Calculated properties

Si3N4 (silicon nitride) [P63/m], β-Si3N4 prototype, sheared along [0001] on (01-10), all other stresses zero
functional: r2SCAN meta-GGA
Si-N bond length (most elongated bond of this type) under a shear strain of 0%: 1.729 Å
Si-N bond length (most elongated bond of this type) under a shear strain of 1.4%: 1.729 Å
Si-N bond length (most elongated bond of this type) under a shear strain of 3.5%: 1.730 Å
Si-N bond length (most elongated bond of this type) under a shear strain of 7%: 1.734 Å
Si-N bond length (most elongated bond of this type) under a shear strain of 10.5%: 1.741 Å
Si-N bond length (most elongated bond of this type) under a shear strain of 14%: 1.752 Å